Calculations on the gas-phase dissociative ionization e⁻ + MgCp(OtBu) → MgCp + OtBu⁺ (rearranged) + 2 e⁻ with B2GP-PLYP-D3(BJ)//ωB97X-D3(BJ) (remark: not checked against measurements) yield a thermochemical threshold at 0 K of 10.03 eV.

Calculations on the gas-phase dissociative ionization e⁻ + SbCl3(NHMe2) → SbCl3 + HNMe2⁺ + 2 e⁻ with CCSD(T)//ωB97X-D3(BJ) (remark: not checked against measurements) yield a thermochemical threshold at 0 K of 8.91 eV.

With r2SCAN-D4//ωB97X-D3(BJ), we obtain for the gas-phase dissociative ionization e⁻ + Ni(dmae)2 → Ni(dmae)⁺ + dmae + 2 e⁻ (dmae: 2-dimethylaminoethoxo) (remark: not checked against measurements) a thermochemical threshold at 0 K of 10.68 eV.

Calculations on the gas-phase dissociative electron attachment e⁻ + As(NEt2)2(OH) → As(NEt2)2 + OH⁻ with r2SCAN-D4//ωB97X-D3(BJ) (remark: not checked against measurements) yield a thermochemical threshold at 0 K of 1.86 eV.

With ωB97M-V//ωB97X-D3(BJ), we obtain for the gas-phase ion-pair formation e⁻ + SeH(hmds) → Se(hmds)⁺ + H⁻ + e⁻ (hmds: bis(trimethylsilyl)amido) (remark: not checked against measurements; a ground state's spin is unsure) a thermochemical threshold at 0 K of 9.46 eV.

With B2GP-PLYP-D3(BJ)//ωB97X-D3(BJ), we obtain for the gas-phase ion-pair formation e⁻ + CrO2Et2 → Cr(O)Et2⁺ (rearranged) + O⁻ + e⁻ (remark: not checked against measurements; the double hybrid and the other functionals disagree; spin-contaminated) a thermochemical threshold at 0 K of 12.32 eV.

With ωB97M-V//ωB97X-D3(BJ), we obtain for the gas-phase dissociative electron attachment e⁻ + Cu(acac)(PMe3) → Cu(PMe3)⁻ (as loosely held pieces) + acac (acac: acetylacetonato) (remark: not checked against measurements) a thermochemical threshold at 0 K of 3.79 eV.

Calculations on the gas-phase ion-pair formation e⁻ + TePhCl → TeCl⁻ + Ph⁺ + e⁻ with B2GP-PLYP-D3(BJ)//ωB97X-D3(BJ) (remark: not checked against measurements) yield a thermochemical threshold at 0 K of 8.67 eV.